DFT results

monoclinic hafnia, W_Hf-Sr_Hf complex, charge -1, spin 1/2, about C1 symmetry, nucleus: Hf with 7 O at 2.03 to 2.24 Å, 3.55 Å from the atom with the most spin / DD-PBE0 on HSE06 geometries / spin-up minus spin-down electron count in the atom's Voronoi cell 0.001 electrons
silicon-I, S_Si-Ge_Si complex, charge +1, spin 1/2, about C3v symmetry, nucleus: Si with 4 Si at 2.35 to 2.36 Å, 7.97 Å from the atom with the most spin, mean of 3 alike / PBEsol on HSE06 geometries / spin-up minus spin-down electron count in the atom's Voronoi cell 0.008 electrons
4H-silicon carbide, S_Si, 4H polytype, charge -1, spin 1/2, on the quasi-cubic site of Si, about Cs symmetry, nucleus: Si with 4 C at 1.88 to 1.89 Å, 1.88 Å from the atom with the most spin, mean of 2 alike / HSE / spin-up minus spin-down electron count in the atom's Voronoi cell 0.017 electrons / atomic s spin population ρs (PAW sphere) -0.001 electrons / atomic d spin population ρd (PAW sphere) 0.005 electrons
HZO (Pc), Ti_Hf-La_Hf complex, polar orthorhombic phase, Hf and Zr in alternate (001) planes, charge 0, spin 1/2, about C1 symmetry, nucleus: Hf with 7 O at 2.09 to 2.19 Å, 2.13 Å from the atom with the most spin / r2SCAN on HSE06 geometries (remark: a lower, rearranged state exists) / spin-up minus spin-down electron count in the atom's Voronoi cell -0.008 electrons